First-principles data

| compound | system | functional | remark | result |
|---|---|---|---|---|
| aqueous cleavage of the Hf-O bond of Hf(OH)3-OY(OH)2(H2O) (a cluster model of doped or mixed HfO2) by acid hydrolysis with H3O⁺ | with 3 extra water molecules treated explicitly, 1 mol L⁻¹ etchant, via hydrolysis | r2SCAN-D4/SMD//B3LYP-D4 | this method missed its lab check; the change with temperature is unreliable; the metal has fewer neighbors than in many solids, so may react far more easily than its film; the metal may hold too few waters; ωB97M-V's barriers on metals are below measured ones; forms with a further bridge, which can be much lower, were left out | log₁₀(k$_{TST}$/s⁻¹) per bond (80 °C, [etchant] = 1 M) 8.0; log₁₀(k$_{TST}$/s⁻¹) per bond (160 °C, [etchant] = 1 M) 9.0 |
| cleavage of the Ga–As bond by aqueous OH⁻ in the Ga(OH)$_2$(H$_2$O)-AsH$_2$ cluster model of GaAs | 1 further explicit water, etchant at 1 mol/L, hydrolysis | LC-ωPBE-D3(BJ)/SMD//B3LYP-D4 | this method missed its lab check; the change with temperature is unreliable; the metal has fewer neighbors than in many solids, so may react far more easily than its film; the metal may hold too few waters; with so few waters the separated reactants lie too high, so the etchant seems too reactive; ωB97M-V's barriers on metals are below measured ones | log₁₀(k$_{TST}$/s⁻¹) per bond (80 °C, [etchant] = 1 M) -1.3 |
| reaction of aqueous HCl with Ga(OH)$_2$(H$_2$O)-OZn(OH)(H$_2$O)$_2$ (a model cluster for oxides of In, Ga, Zn or Sn, including IGZO and ITO) that breaks the Ga-O bond | with 3 extra waters treated explicitly, 1 mol L⁻¹ preassembled etchant, metal first coordinates the incoming group | ωB97M-V/C-PCM//B3LYP-D4 | this method missed its lab check; the change with temperature is unreliable; the metal has fewer neighbors than in many solids, so may react far more easily than its film; the metal may hold too few waters; ωB97M-V's barriers on metals are below measured ones; forms with a further bridge, which can be much lower, were left out | log10 k (Eyring, per bond, k in s⁻¹, 80 °C, 1 M preassociated etchant) 6.7 |
| reaction in which OH⁻ cleaves the Si–O bond of the borosilicate glass model fragment Si(OH)$_3$-OB(OH)$_2$ in an aqueous medium | associative pathway, 3 additional explicit waters, etchant concentration 1 mol/L | ωB97M-V/C-PCM//B3LYP-D4 | this method missed its lab check; the change with temperature is unreliable | log₁₀(k$_{TST}$/s⁻¹) per bond (80 °C, [etchant] = 1 M) 3.9 |
| H$_3$O⁺-assisted hydrolysis of the Ta–N bond of TaO(OH)$_2$-NHTaO(OH)$_2$ (a model cluster for the oxidized tantalum nitride surface) in water | with 3 extra water molecules treated explicitly, 1 mol L⁻¹ etchant, via hydrolysis | LC-ωPBE-D3(BJ)/SMD//B3LYP-D4 | this method missed its lab check; the change with temperature is unreliable; the metal has fewer neighbors than in many solids, so may react far more easily than its film; the metal may hold too few waters; ωB97M-V's barriers on metals are below measured ones; forms with a further bridge, which can be much lower, were left out | log₁₀(k$_{TST}$/s⁻¹) per bond (80 °C, [etchant] = 1 M) 6.0; log₁₀(k$_{TST}$/s⁻¹) per bond (160 °C, [etchant] = 1 M) 7.4 |
| Si–O bond cleavage by aqueous NH$_2$O⁻ in the low-k organosilicate cluster model Si(CH$_3$)(OH)$_2$-OSiH$_3$ | associative pathway, 3 additional explicit waters, etchant concentration 1 mol/L | ωB97M-V/C-PCM//B3LYP-D4 | this method missed its lab check; the change with temperature is unreliable | log₁₀(k$_{TST}$/s⁻¹) per bond (80 °C, [etchant] = 1 M) 4.1 |
| the aqueous cleavage of the Si-O bond of Si(OH)3-OSiH3 (a cluster model of SiO2) by HF2⁻ | 4 further explicit waters, etchant at 1 mol/L, associative path | PBE0-D3(BJ)/SMD//B3LYP-D4 | this method missed its lab check; the change with temperature is unreliable | log₁₀(k$_{TST}$/s⁻¹) per bond (80 °C, [etchant] = 1 M) 3.4 |
| cleavage of the Si–O bond by aqueous OH⁻ in the Si(OH)F$_2$-OSiH$_3$ cluster model of SiO$_2$ | associative pathway, 3 additional explicit waters, etchant concentration 1 mol/L | PBE0-D3(BJ)/SMD//B3LYP-D4 | this method missed its lab check; the change with temperature is unreliable | log₁₀(k$_{TST}$/s⁻¹) per bond (80 °C, [etchant] = 1 M) 4.4 |
| aqueous-phase H$_2$O$_2$ oxidation of the SiH$_2$(OH)-SiH$_2$F cluster model of Si at its Si-Si bond | reactants plus 3 explicit H2O, etchant conc. 1 M, multistep oxidative route | LC-ωPBE-D3(BJ)/SMD//B3LYP-D4 | this method missed its lab check; the change with temperature is unreliable | log₁₀(k$_{TST}$/s⁻¹) per bond (80 °C, [etchant] = 1 M) -1.1 |
| hydrolysis of the Si–C bond in SiF$_3$-CH$_2$SiH$_3$ (a cluster model of SiC or SiCO) by water in aqueous solution | neat H₂O, associative path, 3 added explicit H₂O | r2SCAN-D4/SMD//B3LYP-D4 | this method missed its lab check; the change with temperature is unreliable | per-bond log10 TST rate (rate in s⁻¹) in water alone at T = 80 °C -8.0; per-bond log10 TST rate (rate in s⁻¹) in water alone at T = 160 °C -5.7 |
| aqueous cleavage of the Si-O bond of Si(CH3)2-O in the ring Si(CH3)2O(SiH2O)2 (a cluster model of a low-k organosilicate) by acid hydrolysis with H3O⁺ | direct reaction in 1 M etchant without forming an adduct, 3 extra explicit solvent waters | PBE0-D3(BJ)/SMD//B3LYP-D4 | this method missed its lab check; the change with temperature is unreliable; probably too high, as the hydronium must stay beside the bond | log₁₀(k$_{TST}$/s⁻¹) per bond (80 °C, [etchant] = 1 M) -3.9; log₁₀(k$_{TST}$/s⁻¹) per bond (160 °C, [etchant] = 1 M) -2.6 |
| F⁻ attack on a Ge(SiH$_3$)$_2$(OH)-SiH$_3$ cluster representing SiGe with Ge–Si bond rupture in aqueous medium | associative pathway, 3 additional explicit waters, etchant concentration 1 mol/L | ωB97M-V/C-PCM//B3LYP-D4 | this method missed its lab check; the change with temperature is unreliable; ωB97M-V's barriers for Ge and SiGe are far above those from measured etch rates | log₁₀(k$_{TST}$/s⁻¹) per bond (80 °C, [etchant] = 1 M) -8.8 |
| solution-phase Ge–H scission by HF (germanium model cluster GeH(GeH$_3$)$_2$–H, water as solvent) | direct reaction in 1 M etchant without forming an adduct, 6 extra explicit solvent waters | r2SCAN-D4/SMD//B3LYP-D4 | this method missed its lab check; the change with temperature is unreliable; ωB97M-V's barriers for Ge and SiGe are far above those from measured etch rates | log₁₀(k$_{TST}$/s⁻¹) per bond (80 °C, [etchant] = 1 M) -6.8 |
| aqueous oxidation of the Si-Si bond of SiH2(SiH3)-SiH3 (a cluster model of silicon) by H2O2 with F⁻ | 1 mol dm⁻³ preassociated etchant, 3 further water molecules treated explicitly, oxidation in more than one elementary step | ωB97M-V/C-PCM//B3LYP-D4 | this method missed its lab check; the change with temperature is unreliable | log10 k (Eyring, per bond, k in s⁻¹, 80 °C, 1 M preassociated etchant) -3.0 |
| the aqueous cleavage of the Ge-O bond of Ge(OH)2F-OGe(OH)3 (a cluster model of GeO2) by acid hydrolysis with H3O⁺ | 3 further explicit waters, etchant at 1 mol/L, associative path | PBE0-D3(BJ)/SMD//B3LYP-D4 | this method missed its lab check; the change with temperature is unreliable; probably too high, as the hydronium must stay beside the bond | log₁₀(k$_{TST}$/s⁻¹) per bond (80 °C, [etchant] = 1 M) 4.1; log₁₀(k$_{TST}$/s⁻¹) per bond (160 °C, [etchant] = 1 M) 3.5 |
| Si-H scission by NH$_3$ (aq., SiH(SiH$_3$)$_2$-H cluster for Si) | direct reaction in 1 M etchant without forming an adduct, 3 extra explicit solvent waters | DLPNO-CCSD(T)/CBS//B3LYP-D4 plus ωB97M-V/SMD solvation | this method missed its lab check; the change with temperature is unreliable; rough, as its top isn't a saddle | log₁₀(k$_{TST}$/s⁻¹) per bond (80 °C, [etchant] = 1 M) -15.2 |
| aqueous-phase reaction of HF plus H$_3$PO$_4$ with the low-k SiCOH model cluster Si(CH$_3$)(OH)$_2$–OSiH$_3$ that breaks the Si–O bond | associative reaction path, 1 M etchant as a preformed complex, 3 added explicit waters | PBE0-D3(BJ)/SMD//B3LYP-D4 | this method missed its lab check; the change with temperature is unreliable | log10 k (Eyring, per bond, k in s⁻¹, 80 °C, 1 M preassociated etchant) 1.3; log10 k (Eyring, per bond, k in s⁻¹, 160 °C, 1 M preassociated etchant) 1.4 |
| aqueous cleavage of the Si-O bond of SiF2-O in the ring SiF2O(SiH2O)3 (a cluster model of SiO2) by HF with H3O⁺ | associative reaction path, 1 M etchant as a preformed complex, 3 added explicit waters | LC-ωPBE-D3(BJ)/SMD//B3LYP-D4 | this method missed its lab check; the change with temperature is unreliable | log10 k (Eyring, per bond, k in s⁻¹, 80 °C, 1 M preassociated etchant) 2.6 |
| cleavage of the Si–O bond by aqueous H$_2$F$_3$⁻ in the Si(OSiH$_3$)F$_2$-OSiH$_3$ cluster model of SiO$_2$ | associative pathway, 3 additional explicit waters, etchant concentration 1 mol/L | PBE0-D3(BJ)/SMD//B3LYP-D4 | this method missed its lab check; the change with temperature is unreliable | log₁₀(k$_{TST}$/s⁻¹) per bond (80 °C, [etchant] = 1 M) 5.2 |
| oxidation of GeH$_2$(OH)–SnH$_3$ (GeSn model cluster) at the Ge–Sn bond by CH3COOOH(aq) | 3 extra explicit waters, c(etchant) = 1 mol/L, oxidation in one step | LC-ωPBE-D3(BJ)/SMD//B3LYP-D4 | this method missed its lab check; the change with temperature is unreliable; B3LYP-D4 and ωB97M-V disagree, so the saddle may be misplaced | log₁₀(k$_{TST}$/s⁻¹) per bond (80 °C, [etchant] = 1 M) -10.3 |
| cleavage of the W–O bond by aqueous OH⁻ in the WO$_2$(OH)-OWO$_2$OH cluster model of WO$_3$ | with 6 extra water molecules treated explicitly, 1 mol L⁻¹ etchant, via hydrolysis | PBE0-D3(BJ)/SMD//B3LYP-D4 | this method missed its lab check; the change with temperature is unreliable; the metal has fewer neighbors than in many solids, so may react far more easily than its film; the metal may hold too few waters; ωB97M-V's barriers on metals are below measured ones; forms with a further bridge, which can be much lower, were left out | log₁₀(k$_{TST}$/s⁻¹) per bond (80 °C, [etchant] = 1 M) 10.9 |
| H$_2$O$_2$-mediated Al–O bond scission in the Al$_2$O$_3$ model cluster Al(OH)$_2$(H$_2$O)-OAl(OH)$_2$(H$_2$O) in water without cleavage of the etchant's O–O bond | 3 additional explicit water molecules, 1 M etchant, pathway in which the metal first binds the incoming group | PBE0-D3(BJ)/SMD//B3LYP-D4 | this method missed its lab check; the change with temperature is unreliable; the metal has fewer neighbors than in many solids, so may react far more easily than its film; the metal may hold too few waters; ωB97M-V's barriers on metals are below measured ones; forms with a further bridge, which can be much lower, were left out | log₁₀(k$_{TST}$/s⁻¹) per bond (80 °C, [etchant] = 1 M) 4.4 |
| aqueous cleavage of the Si-H bond of Si(BH3⁻)(SiH3)(OH)-H (a cluster model of silicon with boron) by HF2⁻ | direct reaction in 1 M etchant without forming an adduct, 3 extra explicit solvent waters | ωB97M-V/C-PCM//B3LYP-D4 | this method missed its lab check; the change with temperature is unreliable; continuum solvation is poor at so high a charge | log₁₀(k$_{TST}$/s⁻¹) per bond (80 °C, [etchant] = 1 M) -3.9 |
| aqueous cleavage of the Sn-O bond of Sn(OH)3-OGa(OH)2(H2O) (a cluster model of an oxide of In, Ga, Zn or Sn, such as IGZO or ITO) by OH⁻ | with 3 extra water molecules treated explicitly, 1 mol L⁻¹ etchant, via hydrolysis | PBE0-D3(BJ)/SMD//B3LYP-D4 | this method missed its lab check; the change with temperature is unreliable; the metal has fewer neighbors than in many solids, so may react far more easily than its film; the metal may hold too few waters; ωB97M-V's barriers on metals are below measured ones; forms with a further bridge, which can be much lower, were left out | log₁₀(k$_{TST}$/s⁻¹) per bond (80 °C, [etchant] = 1 M) 6.4 |
| reaction of HCl with Si(OH)F$_2$–OSiH$_3$ (model compound for SiO$_2$) that cleaves the Si–O linkage in aqueous solution | associative reaction path, 1 M etchant as a preformed complex, 3 added explicit waters | r2SCAN-D4/SMD//B3LYP-D4 | this method missed its lab check; the change with temperature is unreliable | log10 k (Eyring, per bond, k in s⁻¹, 80 °C, 1 M preassociated etchant) -1.6 |
| Si–N bond cleavage by HF together with H$_3$O⁺ in the silicon nitride cluster model Si(NHSiH$_3$)$_2$(NH$_2$)-NH$_2$ in aqueous solution | associative reaction path, 1 M etchant as a preformed complex, 3 added explicit waters | ωB97M-V/C-PCM//B3LYP-D4 | this method missed its lab check; the change with temperature is unreliable; rough, as its top isn't a saddle; ωB97M-V's Si-N barriers are far below those from measured etch rates | log10 k (Eyring, per bond, k in s⁻¹, 80 °C, 1 M preassociated etchant) 8.3 |
| aqueous cleavage of the Si-B bond of SiH2(OH)-BH3⁻ (a cluster model of boron-doped silicon) by HF | direct reaction in 1 M etchant without forming an adduct, 3 extra explicit solvent waters | r2SCAN-D4/SMD//B3LYP-D4 | this method missed its lab check; the change with temperature is unreliable | log₁₀(k$_{TST}$/s⁻¹) per bond (80 °C, [etchant] = 1 M) 2.0 |
| aqueous cleavage of the Si-O bond of Si(CH3)3-OSi(OH)3 (a cluster model of a silylated oxide or low-k film) by water (helped by HF) | direct reaction in 1 M etchant without forming an adduct, 3 extra explicit solvent waters | LC-ωPBE-D3(BJ)/SMD//B3LYP-D4 | this method missed its lab check; the change with temperature is unreliable | log₁₀(k$_{TST}$/s⁻¹) per bond (80 °C, [etchant] = 1 M) -4.8 |
| wet-etch step in which HF in water breaks the Si-C bond of the SiC or SiCO model cluster Si(CH$_2$SiH$_3$)$_2$(OH)-CH$_2$SiH$_3$ | 3 additional explicit water molecules, 1 M etchant, dissociative pathway | PBE0-D3(BJ)/SMD//B3LYP-D4 | this method missed its lab check; the change with temperature is unreliable | log₁₀(k$_{TST}$/s⁻¹) per bond (80 °C, [etchant] = 1 M) -10.2 |
| Si–Si oxidation in SiH$_2$(OH)–SiH$_2$SiH$_3$ (Si cluster model) by CH3COOOH(aq) | reactants plus 3 explicit H2O, etchant conc. 1 M, multistep oxidative route | LC-ωPBE-D3(BJ)/SMD//B3LYP-D4 | this method missed its lab check; the change with temperature is unreliable | log₁₀(k$_{TST}$/s⁻¹) per bond (80 °C, [etchant] = 1 M) -4.1 |
| Si–H bond cleavage in SiHF$_2$-H by H2O in aqueous solution | neat H₂O, associative path, 3 added explicit H₂O | LC-ωPBE-D3(BJ)/SMD//B3LYP-D4 | this method missed its lab check; the change with temperature is unreliable | per-bond log10 TST rate (rate in s⁻¹) in water alone at T = 80 °C 2.0; per-bond log10 TST rate (rate in s⁻¹) in water alone at T = 160 °C 2.6 |
| F⁻ attack on a Sn(OH)$_3$-OSn(OH)$_3$ cluster representing SnO$_2$ with Sn–O bond rupture in aqueous medium | 6 additional explicit water molecules, 1 M etchant, pathway in which the metal first binds the incoming group | LC-ωPBE-D3(BJ)/SMD//B3LYP-D4 | this method missed its lab check; the change with temperature is unreliable; rough, as its top isn't a saddle; a lower path may exist; the metal has fewer neighbors than in many solids, so may react far more easily than its film; the metal may hold too few waters; ωB97M-V's barriers on metals are below measured ones; forms with a further bridge, which can be much lower, were left out | log₁₀(k$_{TST}$/s⁻¹) per bond (80 °C, [etchant] = 1 M) 1.1 |